First-principles data

Formula  Case  Method  Remark  Passivation energy relative to O₂ molecules (negative if exothermic) with the Fermi level at Si midgap [eV]  Passivation energy E_pass (H₂O in, H₂ out, negative = exothermic) at midgap Fermi level of Si [eV]
a regular Si-Si bond with added O near the interface of Si4O5N2 on Si(001)  0.1 Å into the amorphous Si4O5N2 from interface 2  r2SCAN  one site in one model; a lower state of another sort isn't counted; the defect moves or rebonds away from this site; not checked against measurements  -3.50  -1.02
Si dangling bond (backed by two Si and one O) with added O near the interface of HfSiO4 on Si(001)  0.6 Å into the Si from interface 2, the lower (001) face of Si against HfSiO4  HSE06  one site in one model; the site was built around H, so may be tight; a lower structure may be missing; the passivant also bonds to other atoms; includes a wider rearrangement of the stack; not checked against measurements  -4.91  -2.30